Calculations on Ge3Sn (#115) with vdW-DF yield a DOS within ~0.2 eV of EF of 0.087 states/eV per atom, a Voigt–Reuss–Hill shear modulus of 29.42 GPa, an E_Hill of 71.63 GPa, a C11 of 84.43 GPa, a C12 of 12.56 GPa and a C13 of 28.18 GPa.
Calculations on cubic perovskite BaFeO3 (+0.5% isotropic strain within the (001) plane) with GGA-PBEsol yield a DOS within ~0.2 eV of EF of 0.216 states/eV per atom, a spin polarization near the Fermi level of -14.99 %, a maximum local spin moment of 2.735 μ_B, an elastic strain energy of 0.542 meV atom⁻¹ and a direction-averaged in-plane stress σip (positive for tension) of 1.372 GPa.
Calculations on MoPt2-type VNi2 ([010] axis strained uniaxially by -1%) with GGA-PBEsol yield a DOS within ~0.2 eV of EF of 0.848 states/eV per atom, a mean carrier speed at the Fermi energy of 3.468 10⁵ m/s, an elastic strain energy of 0.582 meV atom⁻¹ and a σ (uniaxial, tension positive) of -1.399 GPa.
With GGA-PBE, we obtain for RuMnSe4 (#65) a DOS within ~0.2 eV of EF of 0.798 states/eV per atom, a spin polarization near the Fermi level of 19.05 % and a maximum local spin moment of 2.980 μ_B.
Calculations on WNbSe3Te (#156) with DFT-LDA yield a DOS within ~0.2 eV of EF of 0.513 states/eV per atom.
With GGA-PBE, we obtain for Fe4SnSi3 (R3) (-0.5% uniaxial strain along [0001]) a DOS within ~0.2 eV of EF of 0.840 states/eV per atom, a spin polarization near the Fermi level of -74.13 %, a maximum local spin moment of 1.502 μ_B, an elastic strain energy of 0.285 meV atom⁻¹ and a σ (uniaxial, tension positive) of -1.191 GPa.
With GGA-PBE, we obtain for CoPtCu6 (#187) a DOS within ~0.2 eV of EF of 0.869 states/eV per atom, a spin polarization near the Fermi level of -62.64 % and a maximum local spin moment of 1.645 μ_B.
Calculations on Nb4CN3 (#65) (strained +1.5% in shear between [001] and [100]) with GGA-PBEsol yield a DOS within ~0.2 eV of EF of 0.398 states/eV per atom.
Calculations on GaBi (#166) with GGA-PBEsol yield a DOS within ~0.2 eV of EF of 0.540 states/eV per atom.
With r2SCAN meta-GGA, we obtain for Pb2ZrNbO6 (#99) (+2.4% isotropic strain within the (001) plane) (remark: doubtful: the average over energy may be far from the value at the Fermi level itself, and can even change the other way) a DOS within ~0.2 eV of EF of 0.282 states/eV per atom.
With GGA-PBEsol, we obtain for Ti3MoCN (#44) ([010] axis strained uniaxially by -3%) a DOS within ~0.2 eV of EF of 0.569 states/eV per atom, an elastic strain energy of 12.81 meV atom⁻¹ and a σ (uniaxial, tension positive) of -10.62 GPa.
Calculations on ZrTiPb2 (Pmma) (+1% uniaxial strain along [100]) with revPBE+SOC yield a DOS within ~0.2 eV of EF of 0.511 states/eV per atom.
With r2SCAN+D3(BJ), we obtain for Ag2Mg2CO (#160) a DOS within ~0.2 eV of EF of 0.276 states/eV per atom.
With LAK, we obtain for HfTa3 (#65) ([001] axis strained uniaxially by -1.5%) a DOS within ~0.2 eV of EF of 1.314 states/eV per atom.
With GGA-PBE, we obtain for KTiOTe (#25) (-2% isotropic strain within the (010) plane) a DOS within ~0.2 eV of EF of 0.652 states/eV per atom, a mean carrier speed at the Fermi energy of 1.941 10⁵ m/s, a spin polarization near the Fermi level of 79.76 %, a maximum local spin moment of 0.924 μ_B, an elastic strain energy of 5.070 meV atom⁻¹ and a direction-averaged in-plane stress σip (positive for tension) of -1.470 GPa.
Calculations on Se (#221) with DFT-LDA yield a DOS within ~0.2 eV of EF of 0.485 states/eV per atom and a mean carrier speed at the Fermi energy of 16.32 10⁵ m/s.
With GGA-PBE, we obtain for Zr4CN3 (#221) (-1.2% isotropic strain within the (001) plane) a DOS within ~0.2 eV of EF of 0.284 states/eV per atom.
With GGA-PBEsol, we obtain for Ni2GeSi (#31) ([001] axis strained uniaxially by -1.2%) a DOS within ~0.2 eV of EF of 0.273 states/eV per atom.
Calculations on MnSnSe3 (R3) (+2% uniaxial strain along [0001]) with r2SCAN meta-GGA yield a DOS within ~0.2 eV of EF of 0.418 states/eV per atom, a spin polarization near the Fermi level of 38.90 % and a maximum local spin moment of 4.284 μ_B.
Calculations on In2B2P3As (Pm) with r2SCAN+D3(BJ) yield a DOS within ~0.2 eV of EF of 0.138 states/eV per atom.
With revPBE, we obtain for PdNi3Ge4 (Pm) (-2.4% uniaxial strain along [100]) a DOS within ~0.2 eV of EF of 0.351 states/eV per atom, an elastic strain energy of 3.518 meV atom⁻¹ and a σ (uniaxial, tension positive) of -2.673 GPa.
Calculations on V6FeAu (#200) with GGA-PBEsol yield a DOS within ~0.2 eV of EF of 1.001 states/eV per atom.
With LDA (VWN), we obtain for Mn2GeB (#31) a DOS within ~0.2 eV of EF of 0.822 states/eV per atom, a spin polarization near the Fermi level of -8.19 % and a maximum local spin moment of 1.617 μ_B.
With TPSS, we obtain for Ga2NP (P-3m1) (on the lattice of Al2NP) a DOS within ~0.2 eV of EF of 0.286 states/eV per atom and a mean carrier speed at the Fermi energy of 10.30 10⁵ m/s.
With DFT-LDA, we obtain for Ta2AsP (#44) ([010] axis strained uniaxially by +1%) a DOS within ~0.2 eV of EF of 0.145 states/eV per atom.
Calculations on C15 HfMo2 ([110] axis strained uniaxially by -0.5%) with GGA-PBEsol yield a DOS within ~0.2 eV of EF of 0.517 states/eV per atom, an elastic strain energy of 0.313 meV atom⁻¹ and a σ (uniaxial, tension positive) of -1.036 GPa.
With GGA-PBEsol, we obtain for RuCuAl2 (#123) (-3% isotropic strain within the (100) plane) a DOS within ~0.2 eV of EF of 0.289 states/eV per atom, a mean carrier speed at the Fermi energy of 6.807 10⁵ m/s, an elastic strain energy of 18.80 meV atom⁻¹ and a direction-averaged in-plane stress σip (positive for tension) of -8.144 GPa.
With DFT-LDA, we obtain for HgSe (P3121) (on the lattice of HgS) (remark: doubtful) a DOS within ~0.2 eV of EF of 0.396 states/eV per atom.
Calculations on LaIrSi3 (#107) ((001) biaxial strain, ε∥ = -3%, ε⊥ = 0) with r2SCAN meta-GGA yield a DOS within ~0.2 eV of EF of 0.286 states/eV per atom, an elastic strain energy of 32.15 meV atom⁻¹ and a direction-averaged in-plane stress σip (positive for tension) of -10.12 GPa.
With GGA-PBE, we obtain for Hf2Ti3N5 (#139) ([001] axis strained uniaxially by +3.6%) a DOS within ~0.2 eV of EF of 0.405 states/eV per atom, an elastic strain energy of 17.38 meV atom⁻¹ and a σ (uniaxial, tension positive) of 13.50 GPa.
Calculations on PdAuSn8 (#21) (+1% isotropic strain within the (001) plane) with GGA-PBE (remark: doubtful: the k-mesh, or the interpolation on it, may be too coarse) yield a DOS within ~0.2 eV of EF of 0.457 states/eV per atom.
With rSCAN, we obtain for CdGeN2 (#156) (+3% isotropic strain within the (0001) plane) a DOS within ~0.2 eV of EF of 0.138 states/eV per atom.